{"formula": "rhombohedral Zn2AsBr", "sg": "R3m, rhombohedral", "case": "two-dimensional crystal, 3 layers", "xc": "PBE+D3", "remark": "doubtful", "vacuum work function [eV]": 3.92}
{"formula": "Sn2Ge2Se7O", "case": "two-dimensional crystal", "xc": "PW91", "remark": "doubtful", "vacuum work function [eV]": 5.62}
{"formula": "L10 PtFe (110)", "sg": "P4/mmm, tetragonal", "case": "3.8 Å film", "xc": "DFT (PBE)", "vacuum work function [eV]": 4.82}
{"formula": "monoclinic NbSnPtS6", "sg": "Cm, monoclinic", "case": "two-dimensional crystal, 1 layer", "xc": "PBE+D3(BJ)", "remark": "doubtful", "vacuum work function [eV]": 5.00}
{"formula": "tetragonal Ti4CN3 (110)", "sg": "P4/mmm, tetragonal", "case": "6.3 Å film", "xc": "DFT (PBEsol)", "vacuum work function [eV]": 3.17}
{"formula": "SrGaAl", "case": "(11-20) film, about 11 Å thick, with Sn for the outermost Al", "xc": "DFT (PBEsol)", "vacuum work function [eV]": 3.75}
{"formula": "breithauptite (NiSb)", "sg": "P63/mmc", "case": "(10-10) surface, 6.9 Å film", "xc": "DFT (PBE)", "vacuum work function [eV]": 4.62}
{"formula": "orthorhombic Ta3CN2 (010)", "sg": "Amm2, orthorhombic", "case": "4.6 Å film", "xc": "r2SCAN meta-GGA", "vacuum work function [eV]": 4.37}
{"formula": "orthorhombic ScTaB2 (100)", "sg": "Pmn2_1, orthorhombic", "case": "6.3 Å film", "xc": "DFT (PBEsol)", "vacuum work function [eV]": 3.68}
{"formula": "tetragonal ThPd2Si2 (100)", "sg": "I4/mmm, tetragonal", "case": "8.4 Å film", "xc": "r2SCAN meta-GGA", "vacuum work function [eV]": 4.15}
{"formula": "orthorhombic K2PdAs2 (100)", "sg": "Cmcm, orthorhombic", "case": "9.9 Å film", "xc": "DFT (PBE)", "vacuum work function [eV]": 2.89}
{"formula": "rhombohedral GeSiC2 (11-20)", "sg": "R3m, rhombohedral", "case": "9.5 Å film", "xc": "DFT (PBEsol)", "vacuum work function [eV]": 4.72}
{"formula": "Mo", "case": "(001) thin film, about 8 Å thick, with W for the outermost Mo", "xc": "DFT (PBE)", "vacuum work function [eV]": 4.21}
{"formula": "NbO", "case": "(110) thin film, about 8 Å thick, with Sb for the outermost Nb", "xc": "r2SCAN meta-GGA", "vacuum work function [eV]": 3.37}
{"formula": "TiSnS4", "case": "two-dimensional crystal", "xc": "DFT-LDA", "vacuum work function [eV]": 6.41}
{"formula": "monoclinic TiTaSiGe (010)", "sg": "Cm, monoclinic", "case": "5.3 Å film", "xc": "DFT (PBEsol)", "vacuum work function [eV]": 4.23}